We ran PBEsol on r2SCAN+rVV10 geometries on a freestanding (111)-oriented HfO$_{2}$ thin film 6 cation layers thick, cut from the ferroelectric orthorhombic Pca2_1 phase (c-polarized, +P face with 1 extra OH⁻ and −P face with 1 extra H⁺, doped 2 Gd for Hf with 1 O vacancy per 45 Å² cell, dopants central) (remark: not checked against measurements; the doped film is only metastable; sensitive to the arrangement of H; its sign can depend on which middle layer the dopants took) and found that its change in the vacuum level difference across the slab relative to the undoped slab (positively polarised face minus negatively polarised face) is 0.05 eV. We ran LDA on r2SCAN+rVV10 geometries on a freestanding (101)-oriented tetragonal Hf$_{0.5}$Zr$_{0.5}$O$_{2}$ (P42/nmc) thin film with a thickness of 6 cation layers (indexed on a 3.6 × 3.6 × 5.2 Å cell, Hf and Zr in alternate planes, with 2 H2O taken up on each face, doped with 1 Ge for Hf per 45 Å² cell, dopants in the second cation layer at the face with the higher vacuum level before doping) (remark: not checked against measurements; sensitive to the arrangement of H) and found that its ΔE$_{vac}$(doped) − ΔE$_{vac}$(undoped), both taken as the originally higher-E$_{vac}$ face minus the originally lower one is -0.04 eV.